DFT results

clean Si(001)-2×1, reaction SiH2I2(g) → SiH2I* + I* (dissociative adsorption; the two halves go to neighbouring atoms of two dimers in one row) at whichever two nearby dimer atoms give the lowest path (bare Si and bare Si), 2.36 nm² cell; transition-state theory on r2SCAN+rVV10 (remark: this method missed its lab check on barriers; a lower path may exist; a state with two lone dangling bonds may have a lower, spin-polarized form); log₁₀ of the first-order rate constant for reaction from the adsorbed state, in s⁻¹, at 800 °C 11.6; log₁₀ of the first-order rate constant for reaction from the adsorbed state, in s⁻¹, at 1000 °C 11.7
Si(001)-2x1:H, reaction BCl3(g) + H* → BCl2* + HCl(g) (exchange with a surface group; the two bonds swap partners) at a surface Ge atom next to Ge, 2.36 nm² cell; transition-state theory on ωB97M-V//r2SCAN+rVV10 with a CCSD(T) cluster correction (remark: not checked against measurements); log₁₀ of the first-order rate constant for reaction from the adsorbed state, in s⁻¹, at 800 °C 5.0